Relaxed structures from a DFT study of the Al vacancy at the Al core of the 30° Shockley partial in AlAs (F-43m)

They can include metastable forms and reference structures, such as a clean host or a free molecule. Learned potentials proposed many of the starting structures, and made any amorphous part.

The defect in the perfect supercell (Al287As288, charge +2, net moment 1 μB), relaxed in r2SCAN:
575
Lattice="20.8685 -19.675 0 20.8685 19.675 0 0 0 16.0646" pbc="T T T"
As 20.866 -17.217 0
Al 23.188 -16.395 0
As 16.231 -13.939 -0.001
As 23.189 -13.935 -0.001
Al 18.55 -13.116 -0.001
Al 25.506 -13.116 -0.001
As 11.594 -10.659 0.001
As 18.551 -10.658 -0.001
Al 13.913 -9.838 0
Al 20.868 -9.836 -0.002
Al 27.825 -9.835 -0.002
As 13.912 -7.379 0
Al 9.276 -6.559 0.001
Al 16.23 -6.559 -0.001
As 9.274 -4.099 0.001
As 16.229 -4.099 -0.001
As 37.07 -4.097 0.005
Al 4.643 -3.276 0.001
Al 11.593 -3.281 0
Al 18.546 -3.279 -0.002
As 4.638 -0.817 0.001
As 11.592 -0.82 0
As 18.547 -0.818 0
As 39.41 -0.823 0.001
Al 0.002 0 0
Al 6.958 0.002 0
Al 13.91 -0.005 0
Al 20.864 -0.001 -0.001
Al 34.78 0 -0.001
As 6.958 2.464 0
As 13.911 2.46 0.001
As 20.867 2.46 0.002
Al 9.277 3.279 0
Al 16.229 3.272 0.002
Al 23.186 3.279 0.001
Al 37.1 3.279 0
As 9.276 5.749 0
As 16.232 5.743 0.006
As 23.188 5.739 0.004
As 30.144 5.736 0
Al 11.596 6.544 0.001
Al 18.56 6.543 0.007
Al 25.508 6.559 0.002
Al 32.463 6.558 0
As 11.582 9.046 0.004
As 18.564 9.008 0.011
As 25.507 9.018 0.004
Al 20.888 9.834 0.008
Al 27.828 9.837 0.002
As 20.866 12.295 0.007
As 27.824 12.296 0.002
Al 23.195 13.121 0.004
As 23.187 15.578 0.002
Al 18.565 16.399 0.002
Al 13.928 9.631 0.053
Al 16.424 13.17 0.055
Al 19.712 -16.393 2.009
As 19.711 -13.935 2.007
As 26.665 -13.935 2.007
Al 15.072 -13.116 2.007
Al 22.029 -13.115 2.007
As 15.072 -10.658 2.008
As 22.03 -10.655 2.006
As 28.982 -10.658 2.007
Al 10.436 -9.838 2.009
Al 17.39 -9.837 2.007
Al 24.346 -9.835 2.005
As 10.433 -7.379 2.009
As 17.39 -7.378 2.007
As 24.357 -7.376 1.999
As 31.327 -7.391 1.974
Al 12.753 -6.559 2.008
Al 19.707 -6.557 2.005
Al 26.671 -6.552 1.996
As 5.796 -4.099 2.009
As 12.751 -4.099 2.008
As 19.706 -4.097 2.006
As 26.66 -4.096 1.999
As 33.643 -4.115 1.975
Al 8.117 -3.28 2.009
Al 15.069 -3.281 2.007
Al 22.021 -3.277 2.005
Al 28.967 -3.267 2.004
Al 35.952 -3.263 2.034
As 1.158 -0.818 2.009
As 8.114 -0.819 2.008
As 15.069 -0.819 2.008
As 22.024 -0.818 2.007
As 28.98 -0.815 2
As 35.941 -0.816 2.008
Al 3.481 0.002 2.008
Al 10.433 -0.003 2.008
Al 17.387 -0.002 2.008
Al 24.34 0.004 2.005
Al 31.3 -0.008 1.996
Al 38.264 0.007 2.013
As 31.305 2.449 2
As 3.478 2.461 2.008
As 10.432 2.461 2.008
As 17.388 2.462 2.011
As 24.344 2.462 2.009
As 38.26 2.461 2.008
Al 5.797 3.278 2.008
Al 12.75 3.27 2.009
Al 19.709 3.274 2.012
Al 26.662 3.283 2.006
Al 33.621 3.279 2.006
As 12.751 5.741 2.013
As 19.712 5.736 2.017
As 26.665 5.74 2.01
As 33.622 5.736 2.007
Al 15.074 6.526 2.022
Al 8.112 6.553 2.012
Al 22.033 6.556 2.013
Al 28.985 6.558 2.008
As 22.032 9.017 2.018
As 28.985 9.017 2.01
Al 10.424 9.823 2.034
Al 17.43 9.81 2.025
Al 24.354 9.838 2.013
As 24.345 12.297 2.012
Al 19.741 13.126 2.022
Al 26.668 13.117 2.01
As 19.707 15.578 2.013
Al 22.036 16.401 2.01
Al 33.598 -6.539 2.146
As 15.1 9.015 2.068
As 17.403 12.272 2.068
As 20.87 -17.212 4.016
Al 23.189 -16.393 4.016
As 16.233 -13.935 4.015
As 23.188 -13.935 4.015
Al 18.551 -13.114 4.015
Al 25.504 -13.117 4.016
As 11.595 -10.658 4.016
As 18.551 -10.656 4.015
As 25.506 -10.656 4.013
Al 13.913 -9.837 4.016
Al 20.869 -9.835 4.013
Al 27.819 -9.839 4.016
As 13.912 -7.379 4.016
As 20.871 -7.376 4.011
As 27.835 -7.379 4
Al 9.275 -6.559 4.017
Al 16.231 -6.559 4.015
Al 23.188 -6.556 4.008
Al 30.145 -6.549 4.007
As 9.273 -4.1 4.017
As 16.229 -4.098 4.016
As 23.183 -4.097 4.011
As 30.143 -4.098 3.999
As 37.108 -4.09 4.028
Al 4.641 -3.278 4.017
Al 11.592 -3.282 4.016
Al 18.545 -3.278 4.015
Al 25.496 -3.274 4.009
Al 32.455 -3.283 4.008
As 4.636 -0.819 4.016
As 11.591 -0.82 4.016
As 18.546 -0.817 4.017
As 25.502 -0.817 4.011
As 32.467 -0.828 4.001
As 39.422 -0.814 4.019
Al 0.007 0.007 4.018
Al 6.956 -0.002 4.017
Al 13.909 -0.004 4.016
Al 20.864 0 4.016
Al 27.817 0.007 4.009
Al 34.782 0.008 4.017
As 6.954 2.458 4.016
As 13.91 2.46 4.018
As 20.866 2.461 4.02
As 27.823 2.463 4.012
As 34.782 2.461 4.014
Al 9.271 3.271 4.018
Al 16.229 3.27 4.021
Al 23.185 3.28 4.017
Al 30.143 3.278 4.009
Al 37.101 3.284 4.016
As 9.271 5.735 4.018
As 16.234 5.737 4.033
As 23.187 5.74 4.022
As 30.145 5.735 4.013
Al 11.586 6.542 4.026
Al 18.557 6.548 4.027
Al 25.507 6.56 4.018
Al 32.463 6.559 4.015
As 11.589 9.007 4.028
As 18.56 9.011 4.04
As 25.506 9.019 4.022
Al 20.882 9.835 4.028
Al 27.828 9.837 4.019
As 20.871 12.295 4.033
As 27.822 12.296 4.019
Al 23.196 13.12 4.023
As 23.186 15.578 4.019
Al 18.564 16.409 4.026
Al 13.899 9.814 4.063
As 13.947 12.273 4.053
Al 16.25 13.138 4.063
Al 19.712 -16.391 6.024
As 19.71 -13.934 6.024
As 26.662 -13.938 6.024
Al 15.073 -13.114 6.024
Al 22.028 -13.114 6.023
As 15.073 -10.656 6.024
As 22.028 -10.656 6.022
As 28.978 -10.66 6.023
Al 10.436 -9.838 6.025
Al 17.392 -9.836 6.023
Al 24.343 -9.836 6.021
Al 31.289 -9.842 6.03
As 10.433 -7.379 6.026
As 17.392 -7.377 6.023
As 24.348 -7.377 6.015
As 31.303 -7.381 6.008
Al 12.753 -6.56 6.024
Al 19.71 -6.557 6.021
Al 26.661 -6.553 6.009
Al 33.608 -6.548 6.044
As 5.795 -4.099 6.026
As 12.751 -4.1 6.024
As 19.706 -4.097 6.022
As 26.661 -4.097 6.012
As 33.626 -4.097 6.008
Al 8.116 -3.281 6.025
Al 15.069 -3.281 6.024
Al 22.021 -3.277 6.019
Al 28.972 -3.27 6.009
Al 35.941 -3.263 6.031
As 1.161 -0.817 6.026
As 8.113 -0.821 6.025
As 15.069 -0.819 6.025
As 22.025 -0.818 6.023
As 28.982 -0.816 6.013
As 35.942 -0.812 6.023
Al 3.481 0.002 6.025
Al 10.432 -0.005 6.025
Al 17.386 -0.001 6.026
Al 24.341 0.003 6.02
Al 31.298 0.004 6.01
Al 38.264 0.01 6.026
As 3.477 2.46 6.024
As 10.431 2.456 6.025
As 17.387 2.463 6.032
As 24.345 2.462 6.024
As 31.304 2.458 6.016
As 38.261 2.464 6.024
Al 5.795 3.277 6.025
Al 12.749 3.269 6.027
Al 19.707 3.276 6.029
Al 26.663 3.283 6.021
Al 33.622 3.284 6.022
As 12.751 5.733 6.029
As 19.709 5.738 6.037
As 26.665 5.741 6.025
As 33.623 5.74 6.023
Al 15.068 6.547 6.04
Al 8.109 6.552 6.026
Al 22.03 6.557 6.031
Al 28.986 6.557 6.023
As 22.029 9.018 6.037
As 28.985 9.016 6.026
Al 17.395 9.835 6.043
Al 24.351 9.838 6.031
As 24.343 12.297 6.033
Al 19.719 13.124 6.041
Al 26.666 13.117 6.028
As 19.714 15.579 6.03
Al 22.036 16.402 6.028
As 15.076 9.011 6.052
As 17.399 12.295 6.053
As 20.869 -17.212 8.032
Al 23.188 -16.394 8.032
As 16.233 -13.933 8.032
As 23.186 -13.935 8.032
Al 18.552 -13.113 8.032
Al 25.502 -13.118 8.031
As 11.595 -10.658 8.033
As 18.552 -10.655 8.032
As 25.502 -10.658 8.029
Al 13.914 -9.837 8.032
Al 20.869 -9.835 8.031
Al 27.813 -9.838 8.026
As 13.913 -7.378 8.032
As 20.871 -7.376 8.029
As 27.815 -7.378 8.019
Al 9.275 -6.56 8.034
Al 16.232 -6.558 8.031
Al 23.187 -6.556 8.026
Al 30.119 -6.547 8
As 9.273 -4.1 8.033
As 16.229 -4.098 8.032
As 23.183 -4.098 8.026
As 30.136 -4.093 8.014
As 37.103 -4.093 8.031
Al 4.641 -3.278 8.034
Al 11.592 -3.282 8.033
Al 18.546 -3.278 8.031
Al 25.495 -3.274 8.02
Al 32.445 -3.259 8
As 4.636 -0.82 8.034
As 11.591 -0.821 8.033
As 18.546 -0.817 8.034
As 25.503 -0.817 8.026
As 32.461 -0.81 8.02
As 39.421 -0.814 8.032
Al 0.005 0.006 8.033
Al 6.956 -0.003 8.033
Al 13.909 -0.005 8.033
Al 20.864 0 8.032
Al 27.817 0.008 8.021
Al 34.779 0.012 8.027
As 6.954 2.458 8.033
As 13.91 2.458 8.035
As 20.867 2.46 8.036
As 27.824 2.463 8.027
As 34.782 2.465 8.03
Al 9.271 3.272 8.033
Al 16.226 3.278 8.041
Al 23.185 3.28 8.033
Al 30.143 3.278 8.027
Al 37.102 3.286 8.031
As 9.271 5.735 8.032
As 16.227 5.745 8.05
As 23.187 5.739 8.038
As 30.146 5.736 8.031
Al 11.585 6.549 8.033
Al 18.549 6.556 8.043
Al 25.507 6.559 8.034
Al 32.464 6.559 8.032
As 11.59 9.013 8.031
As 18.548 9.02 8.05
As 25.506 9.018 8.038
Al 13.9 9.836 8.048
Al 20.871 9.839 8.044
Al 27.828 9.836 8.035
As 13.914 12.296 8.045
As 27.822 12.296 8.036
Al 16.23 13.129 8.048
Al 23.187 13.12 8.042
As 23.188 15.577 8.036
Al 18.557 16.407 8.034
As 20.862 12.298 8.051
Al 19.712 -16.391 10.04
As 19.71 -13.934 10.04
As 26.662 -13.937 10.039
Al 15.073 -13.115 10.041
Al 22.029 -13.114 10.04
As 15.073 -10.657 10.041
As 22.029 -10.656 10.04
As 28.976 -10.66 10.034
Al 10.437 -9.838 10.041
Al 17.391 -9.837 10.04
Al 24.344 -9.836 10.038
Al 31.284 -9.843 10.023
As 10.434 -7.379 10.041
As 17.392 -7.378 10.039
As 24.347 -7.377 10.037
As 31.282 -7.381 10.004
Al 12.754 -6.559 10.041
Al 19.709 -6.557 10.038
Al 26.659 -6.552 10.029
Al 33.566 -6.519 9.999
As 5.795 -4.099 10.043
As 12.752 -4.099 10.041
As 19.707 -4.098 10.039
As 26.654 -4.096 10.029
As 33.618 -4.078 10.004
Al 8.116 -3.281 10.042
Al 15.07 -3.281 10.04
Al 22.022 -3.278 10.036
Al 28.959 -3.261 10.009
Al 35.94 -3.259 10.024
As 1.159 -0.818 10.041
As 8.114 -0.82 10.041
As 15.069 -0.819 10.041
As 22.025 -0.819 10.038
As 28.978 -0.81 10.03
As 35.941 -0.81 10.035
Al 3.48 0.001 10.041
Al 10.432 -0.004 10.041
Al 17.386 0 10.043
Al 24.341 0.003 10.035
Al 31.296 0.004 10.03
Al 38.263 0.01 10.037
As 3.477 2.46 10.041
As 10.432 2.459 10.041
As 17.387 2.465 10.047
As 24.346 2.461 10.04
As 31.304 2.458 10.038
As 38.26 2.464 10.04
Al 5.795 3.277 10.04
Al 12.749 3.272 10.041
Al 19.708 3.277 10.044
Al 26.663 3.282 10.037
Al 33.622 3.282 10.039
As 12.75 5.737 10.04
As 19.709 5.74 10.049
As 26.666 5.739 10.041
As 33.623 5.738 10.041
Al 8.108 6.552 10.036
Al 22.03 6.557 10.046
Al 28.986 6.557 10.04
As 22.027 9.018 10.049
As 28.986 9.016 10.042
Al 24.35 9.838 10.046
As 24.341 12.297 10.049
Al 26.666 13.117 10.045
As 19.709 15.579 10.041
Al 22.034 16.401 10.042
Al 15.062 6.563 10.054
As 15.063 9.039 10.065
Al 17.389 9.839 10.055
As 17.368 12.299 10.066
Al 19.702 13.124 10.055
As 20.869 -17.213 12.049
Al 23.189 -16.393 12.049
As 16.232 -13.938 12.049
As 23.189 -13.934 12.049
Al 18.55 -13.116 12.049
Al 25.506 -13.116 12.047
As 11.595 -10.658 12.049
As 18.551 -10.657 12.048
As 25.508 -10.655 12.048
Al 13.914 -9.838 12.049
Al 20.868 -9.836 12.048
Al 27.822 -9.835 12.04
As 13.913 -7.379 12.048
As 20.87 -7.377 12.047
As 27.828 -7.376 12.044
Al 9.276 -6.559 12.05
Al 16.231 -6.559 12.048
Al 23.185 -6.556 12.045
Al 30.123 -6.52 11.977
As 9.274 -4.099 12.049
As 16.229 -4.099 12.048
As 23.183 -4.098 12.044
As 30.115 -4.079 12.024
As 37.103 -4.085 12.034
Al 11.593 -3.281 12.049
Al 18.546 -3.279 12.047
Al 25.494 -3.273 12.039
Al 32.42 -3.273 11.978
As 4.636 -0.819 12.049
As 11.592 -0.819 12.049
As 18.547 -0.818 12.049
As 25.501 -0.817 12.044
As 32.462 -0.823 12.045
As 39.418 -0.814 12.047
Al 0.005 0.006 12.048
Al 6.956 -0.002 12.049
Al 13.91 -0.003 12.049
Al 20.865 -0.001 12.047
Al 27.815 0.008 12.04
Al 34.779 0.003 12.041
As 6.954 2.46 12.048
As 20.868 2.46 12.05
As 27.823 2.463 12.046
As 34.781 2.457 12.048
Al 9.271 3.274 12.048
Al 23.186 3.279 12.048
Al 30.142 3.28 12.046
Al 37.1 3.281 12.048
As 9.27 5.738 12.046
As 30.145 5.737 12.049
Al 11.585 6.542 12.043
Al 25.508 6.559 12.05
Al 32.463 6.559 12.049
As 11.582 9.011 12.034
As 13.86 12.335 12.036
Al 18.563 16.41 12.044
Al 4.64 -3.278 12.051
As 13.91 2.462 12.05
Al 16.226 3.279 12.055
As 23.188 5.739 12.052
As 16.228 5.751 12.059
Al 18.554 6.554 12.057
As 18.55 9.019 12.059
As 25.508 9.018 12.052
Al 13.877 9.84 12.061
Al 20.875 9.836 12.058
Al 27.828 9.837 12.05
As 20.856 12.296 12.06
As 27.824 12.296 12.051
Al 16.218 13.15 12.062
Al 23.186 13.12 12.057
As 23.185 15.577 12.051
As 31.314 -7.34 14
Al 26.661 -6.55 14.048
As 26.656 -4.095 14.049
As 33.59 -4.123 14.001
Al 28.961 -3.263 14.042
Al 35.944 -3.294 14.032
As 28.977 -0.813 14.05
Al 31.294 0.001 14.049
Al 10.449 9.84 14.031
Al 19.707 -16.398 14.056
As 19.708 -13.939 14.056
As 26.672 -13.927 14.056
Al 15.072 -13.116 14.056
Al 22.027 -13.117 14.056
As 15.072 -10.658 14.057
As 22.029 -10.657 14.056
As 28.998 -10.635 14.054
Al 10.436 -9.838 14.057
Al 17.39 -9.837 14.056
Al 24.345 -9.836 14.054
As 10.434 -7.379 14.057
As 17.391 -7.378 14.056
As 24.35 -7.377 14.053
Al 12.753 -6.559 14.057
Al 19.708 -6.557 14.055
As 5.796 -4.099 14.058
As 12.752 -4.099 14.057
As 19.706 -4.098 14.055
Al 8.117 -3.28 14.057
Al 15.07 -3.281 14.056
Al 22.022 -3.277 14.053
As 1.159 -0.818 14.057
As 8.115 -0.819 14.057
As 15.07 -0.819 14.057
As 22.024 -0.818 14.055
As 35.925 -0.84 14.055
Al 3.482 0.004 14.057
Al 10.434 -0.003 14.057
Al 17.387 -0.002 14.057
Al 24.34 0.003 14.053
Al 38.255 -0.007 14.053
As 3.48 2.464 14.057
As 10.433 2.462 14.056
As 17.389 2.462 14.059
As 24.345 2.461 14.056
As 31.303 2.455 14.054
As 38.254 2.45 14.056
Al 5.8 3.284 14.056
Al 12.751 3.272 14.058
Al 19.71 3.274 14.059
Al 26.662 3.282 14.055
Al 33.621 3.28 14.055
As 12.75 5.744 14.056
As 19.712 5.736 14.061
As 26.666 5.74 14.058
As 33.622 5.736 14.057
Al 15.066 6.549 14.068
Al 8.121 6.566 14.053
Al 22.034 6.555 14.061
Al 28.985 6.558 14.057
As 22.032 9.016 14.062
As 28.985 9.016 14.058
As 15.074 9.053 14.063
Al 17.416 9.821 14.075
Al 24.354 9.838 14.06
As 17.357 12.284 14.065
As 24.345 12.297 14.06
Al 19.716 13.126 14.07
Al 26.668 13.117 14.059
As 19.705 15.578 14.057
Al 22.036 16.401 14.059
As 33.696 -6.611 14.193
As 27.847 -7.376 16.046
As 32.468 -0.842 16.047
As 25.511 -10.654 16.061
As 20.87 -7.377 16.062
Al 23.185 -6.556 16.06
Al 30.152 -6.529 16.054
As 23.183 -4.097 16.061
As 30.128 -4.088 16.052
Al 25.494 -3.272 16.059
Al 32.438 -3.296 16.054
As 25.501 -0.816 16.061
Al 27.814 0.008 16.059
As 27.822 2.463 16.062
As 34.781 2.453 16.062
Al 30.141 3.279 16.062
